Calculations on the reaction SiH3CH3(g) → SiH2CH3* + H* (dissociative adsorption) at two neighbouring atoms of a step's edge (bare Si and bare Si) on otherwise H-passivated Si(001)-2×1 surface with non-rebonded SB steps (lateral cell area of 4.73 nm²) with RPBE//r²SCAN+rVV10 (remark: not checked against measurements) yield an adsorption energy before reaction (negative if bound) of 0.29 eV and a reaction energy with the separated reactants as the zero of energy, to the product of -1.64 eV.